First-principles data

- uncoated RuAl(110) substrate, ordered monolayer of the carboxylic acid C7H6O2 (R-COOH → RCOO* + ½ H2, R = phenyl): BEEF-vdW on rev-vdW-DF2 geometries (remark: not checked against measurements; r2SCAN+rVV10's magnetism here may be an artefact; a small difference, which magnifies errors; at one density or more, a carboxylate has bent over, and binds through its carbon too; at one density or more, a ring has leant over, and binds through its carbons) reaction energy per added molecule (on going from 3.19 to 3.99 per nm², negative if favourable) -2.9 eV